Computed values

[r2SCAN+rVV10] Li₂BiSbSe₄ (Imma): crystal density = 5.85 g/cc, E_compound − E_competing phases = 7 meV atom⁻¹, cohesive energy (E_coh) = 3.18 eV/atom
[r2SCAN+rVV10] Y₄N₃S (R3̄m): volume = 16.0 A^3/atom
[DFT-r2SCAN] Cd₂SeS (I4̄2d), temperature: 300, grain: 50: lattice thermal conductivity along the most conductive direction at 300 K (BTE, r2SCAN) = 7.97 W/mK, isotropic average of the lattice thermal conductivity tensor at 300 K without isotopic disorder (phonon Boltzmann equation, r2SCAN meta-GGA) = 8.02 W/mK, 4-phonon to total scattering rate ratio for heat-carrying modes (phonon BTE, r2SCAN, 300 K) = 36.3 %, phonon mean free path at 50% cumulative lattice thermal conductivity at 300 K (BTE, r2SCAN) = 223.5 nm, κph,a (300 K, r2SCAN BTE) = 7.80 W/mK, b-axis lattice thermal conductivity at 300 K from the Boltzmann transport equation with r2SCAN = 7.80 W/mK
[r2SCAN+rVV10] Sb₄TeSe₅ (R3̄m): crystal density = 5.97 g/cc, E_compound − E_competing phases = 34 meV atom⁻¹, cohesive energy (E_coh) = 2.95 eV/atom
[DFT-HSE06] MoOS (R3m): computed band gap = 1.37 eV
[DFT-r2SCAN] Ba₂Sc₂O₅ (Pbam): enthalpy of formation = -3.42 eV/atom
[DFT-HSE06] roquesite (copper indium sulfide), temperature: 300: lattice thermal conductivity (LTC) along the highest-LTC direction, HSE06-BTE, 300 K = 9.53 W/mK, average lattice thermal conductivity without isotope scattering at 300 K from the Boltzmann transport equation using HSE06 = 8.95 W/mK, relative weight of four-phonon processes in the scattering of heat-conducting phonons at 300 K with the HSE06 hybrid functional = 22 %, HSE06 BTE mean free path Λ50 at 50% thermal conductivity accumulation at 300 K = 265.5 nm, κ_lat (a axis, 300 K, HSE06 BTE) = 8.62 W/mK, lattice contribution to the thermal conductivity along b at 300 K (Boltzmann transport, HSE06 hybrid functional) = 8.62 W/mK; vs experimental value: thermal conductivity = 0.037 W/(cm K) (chalcopyrite)
[r2SCAN+rVV10] LaSnS (P4/nmm): volume = 26.5 A^3/atom
[DFT-r2SCAN] K₂Tl₂Al₃Si₃O₁₂Cl(110) surface (P23): surface energy σ = 0.86 J m-2
[DFT-r2SCAN] In(SeO₃)Cl (Pnma): ε∞ (r2SCAN) = 3.52
[AMSET without the carriers' screening of phonons (r2SCAN's bands fitted to HSE06's, with spin-orbit coupling)] PbPtSe₃ (R3̄): n-type Seebeck coefficient S (10¹⁹ cm⁻³, 600 K, AMSET) = -474 μV/K, Fröhlich scattering rate for electrons in the pristine material at 600 K = 34.2 per ps
[Boltzmann equation in r2SCAN] Cs4Hg3Zn3Ge2Se12 (C2/c), temperature: 300: BTE-calculated mean phonon thermal conductivity κph at 300 K using the r²SCAN functional = 0.33 W/mK, minimum over directions of the lattice thermal conductivity κl at 300 K from r2SCAN Boltzmann transport = 0.25 W/mK, κph anisotropy ratio (max/min, 300 K, r2SCAN-BTE) = 1.52, average frequency-normalised phonon broadening at 300 K at the r2SCAN level = 5.6 %, relative coherence contribution to the lattice thermal conductivity at 300 K (r2SCAN) = 44 %
[DFT-r2SCAN] MgBe2Ti4N6 (P3m1): crystal density = 4.56 g/cc, cohesive energy (E_coh) = 5.92 eV/atom, DOS(EF) = 0.211 per eV per atom
[r2SCAN+rVV10] LaY4Te6 (Cmcm): compression modulus = 54 GPa
[DFT-r2SCAN] Rb₃Au₄ (Cmcm): energy width of the hyperbolic regime = 0.00 eV, C* = 6, lightness index L* = 69, CIELAB red–green component = -5, b* = 3, smallest principal plasma frequency ħω_p = 1.91 eV
[r2SCAN+D4] Hf₄C₃F₂ (P3̄m1): enthalpy of formation = -1.84 eV/atom